crystal  system  theory  remark  result
Mo (110), bare  HfCl4 adsorbed on a full inhibitor layer of butanethiol (bound by BuSH → C4H9S* + ½ H2; 5.9 per nm²), less one molecule per cell,, 1.54 nm² surface unit cell  rev-vdW-DF2//r²SCAN+rVV10  not checked against measurements; it binds more strongly between the inhibitors; the adsorbed precursor has a lower state, perhaps behind a barrier  molecular ΔE_ads (negative for binding) -0.39 eV
gas-phase reaction CrOCl3⁻ → CrOCl2 + Cl⁻  -  ωB97M-V//ωB97X-D3(BJ)  not checked against measurements; unsure, as CCSD(T) disagrees  D(0 K) 3.02 eV
amorphous In-Zn-O with In:Zn = 2:1  Zn atom (bonded to 4 O; 2.32 Å from the defect) at interstitial H (charge +1; as a hydroxyl; nearest metals Zn at 2.3 Å, In at 2.6 Å, In at 2.6 Å, Zn at 2.6 Å and In at 2.9 Å)  LAK on r²SCAN geometries  such values missed their lab check; a learned potential made the glass  ⁶⁷Zn quadrupolar coupling constant C_Q -12.0 MHz
reaction Ru(dmpd)* → Ru(CH3C(CH)CHC(CH2)CH3)* + H* on Ru(0001)  dmpd: 2,4-dimethylpentadienyl  RPBE//rev-vdW-DF2  -  reaction barrier measured from the adsorbed reactant 0.68 eV
a-Al2O3 with an OH site density of 7.2 sites/nm²  bis(tert-butylimido)bis(dimethylamido)molybdenum adsorbed, 2.22 nm² surface unit cell  r²SCAN+rVV10  includes a surface proton's move; one patch of a glass that a learned potential made; the slab has a lower form  minimum interatomic distance between N of the adsorbed molecule and Al of the substrate surface 1.97 Å; minimum interatomic distance between Mo of the adsorbed molecule and O of the substrate surface 2.08 Å; minimum interatomic distance between N of the adsorbed molecule and H of the substrate surface 1.49 Å; adsorption-induced elongation of the molecule's longest-stretched Mo-N bond 13 %; Bader charge of the adsorbate 0.00 e
vacant O site in amorphous Ga–Zn oxide (Ga:Zn = 5:1)  174-atom supercell, sample 4, E_F at the CBM, referenced to ½O2  DD-PBE0  a learned potential made the glass; not checked against measurements  E_f + E_m (lowest formation energy, long-range migration barrier), q = +2 6.49 eV
melt-quenched amorphous InGaZnO4 (quench rate 3 K/ps)  O atom (neighbours Ga at 1.85 Å (which has 5 O), Zn at 2.07 Å (5 O), In at 2.12 Å (6 O); H at 2.16 Å; 2.16 Å from the defect) at interstitial H (charge 0; as H on metal; nearest metals Zn at 1.8 Å, Ga at 2.2 Å, Zn at 2.4 Å, Zn at 2.6 Å and Ga at 2.7 Å)  HSE06 on r²SCAN geometries  a learned potential made the glass; this form is never the stable one in HSE06  isotropic component of the ¹⁷O hyperfine tensor -31.2 MHz; principal value of A(¹⁷O) with the smallest magnitude -4.7 MHz; ¹⁷O hyperfine coupling A_yy (intermediate-magnitude principal value) -5.3 MHz; principal ¹⁷O hyperfine coupling constant of largest magnitude -83.7 MHz
a-InGaZnO (In:Ga:Zn = 4:2:3)  Zn atom (bonded to 5 O; 2.64 Å from the defect) at interstitial H (charge +1; as a hydroxyl; nearest metals Zn at 2.3 Å, In at 2.6 Å, In at 2.6 Å, Zn at 2.6 Å and In at 3.0 Å)  LAK on r²SCAN geometries  such values missed their lab check; a learned potential made the glass; the structure isn't a minimum in HSE06; includes a lasting rearrangement of the glass  ⁶⁷Zn quadrupolar coupling constant C_Q 24.8 MHz